{"compound": "InGaZnO₄", "space_group": "P2/m, no. 10", "system": "H-F pair (Hᵢ–Fᵢ), cation-ordered structure, total magnetic moment 2 μB for q = +2 and 1 μB for q = +1", "method": "HSE06", "remark": "the same atoms are lower as another defect", "transition level above valence band (+2/+1) [eV]": 0.05, "transition level below conduction band (+2/+1) [eV]": 2.97}
{"compound": "free-standing Hf₀.₅Zr₀.₅O₂ slab (parent phase: monoclinic P21/c, orientation: (110), cation layers: 8)", "system": "alternating Hf and Zr planes, 2 H₂O adsorbed per 38 Å² cell on each surface", "method": "r²SCAN+rVV10", "remark": "not checked against measurements; sensitive to the arrangement of H; the k-mesh can miss a band edge", "ionisation energy (mean of both faces) [eV]": 5.79, "electron affinity (mean of both faces) [eV]": 1.40, "computed band gap (counting any surface states) [eV]": 4.39}
{"compound": "reaction 5/2 TiSi(s) + SiHCl3(g) → 7/4 TiSi2(s) + 3/4 TiCl4(g) + 1/2 H2(g)", "method": "rev-vdW-DF2", "remark": "this method missed its lab check, putting depositions too far uphill", "electronic reaction energy [eV]": -0.43, "reaction free energy with each gas at 1 bar (200 °C) [eV]": -0.62, "reaction free energy with each gas at 1 bar (300 °C) [eV]": -0.66, "reaction free energy with each gas at 1 bar (400 °C) [eV]": -0.69}
{"compound": "AlCl3 adsorbed on fluorinated monoclinic HfO2(001), with 7.6 bridging F per nm²", "system": "coverage 0.95 per nm², intact", "method": "HSE06-D3//r²SCAN+rVV10", "remark": "not checked against measurements; one of several forms of this termination; the surface is metastable, as it has a lower form", "adsorption energy (against half a free Al2Cl6 molecule) [eV]": -1.80}
{"compound": "Si(100)-(2×1), with one Cl on each dimer atom", "system": "C atom (in C6H10; bonded to 2 C, and to Cl of the surface) of reacted 3-hexyne (turned into C6H10Cl (with Cl from the slab, on Si)), coverage 0.85 per nm²", "method": "r²SCAN ΔSCF on r²SCAN+rVV10 geometries", "remark": "not checked against measurements; other products may be lower", "core-level C 1s binding-energy shift (relative to C bonded to 2 C in gaseous hexyne) [eV]": 0.97, "initial-state part of the C 1s shift (relative to C bonded to 2 C in gaseous hexyne) [eV]": 3.40, "final-state (screening) part of the C 1s shift (relative to C bonded to 2 C in gaseous hexyne) [eV]": -2.43}
{"compound": "pseudomorphic Co on Ta(110)", "system": "2 monolayers", "method": "r²SCAN+rVV10", "work function [eV]": 4.21, "shortest distance from the first layer to substrate Ta [Å]": 2.56, "Bader charge per atom of the first layer [e]": -0.36, "magnitude of the top layer's Hirshfeld spin moment per atom [μB]": 2.11, "top layer's d-band centre relative to the Fermi level [eV]": -1.78}
{"compound": "H-transfer step from adsorbed CH₃C(C)C(CH₂)O to the Ru(0001) surface, CH₃C(C)C(CH₂)O* → CH₃C(C)C(CH)O* + H*", "method": "r²SCAN+rVV10//rev-vdW-DF2", "remark": "not checked against measurements", "reaction energy (each species adsorbed separately) [eV]": 0.07}
{"compound": "InP", "space_group": "F-43m", "system": "in tension along [210], other stresses relaxed", "method": "r²SCAN", "Young's modulus (at small strain) [GPa]": 77}
{"compound": "hexagonal CdSe", "system": "Na atom occupying a Cd lattice site (Na_Cd)", "method": "r²SCAN+rVV10", "Bader charge of the Na atom (defect charge -1) [e]": 0.83}
{"compound": "cyclo[CH₂CH₂CH₂CH₂CH₂CH]* on Mo(111)", "method": "rev-vdW-DF2", "net Bader charge on the adsorbate [e]": -0.52, "work function change on adsorption (one adsorbate per 1.2 nm²) [eV]": -0.59, "highest harmonic wavenumber of the adsorbate [cm-1]": 2972}
{"compound": "amorphous In-Ga-Zn-O (In:Ga:Zn = 2:1:1)", "system": "O atom (neighbours Ga at 1.81 Å (which has 3 O), In at 2.11 Å (5 O), In at 2.16 Å (7 O); 2.25 Å from the defect) at an O vacancy holding one H (charge 0; as H on metal; the missing O was bonded to 3 In and 1 Ga; nearest metals In at 1.8 Å, In at 2.4 Å, Ga at 2.5 Å, In at 3.5 Å and In at 3.6 Å)", "method": "HSE06 on r²SCAN geometries", "remark": "not checked against measurements; a learned potential made the glass; this form is never the stable one in HSE06", "isotropic ¹⁷O hyperfine coupling [MHz]": -37.8, "principal ¹⁷O hyperfine value (smallest in size) [MHz]": -21.2, "principal ¹⁷O hyperfine value (middle in size) [MHz]": -22.3, "principal ¹⁷O hyperfine value (largest in size) [MHz]": -70.0}
{"compound": "β-Si₃N₄", "space_group": "P6₃/m, no. 176", "system": "Ir interstitial defect (Irᵢ), spin magnetic moments of 1 and 2 μB in charge states +2 and +1, respectively", "method": "r²SCAN", "remark": "such energies were too low in their lab check", "vertical emission energy if radiative (electron capture at charge +2) [eV]": 3.01, "vertical photoionization energy (hole release from charge +2) [eV]": 1.98}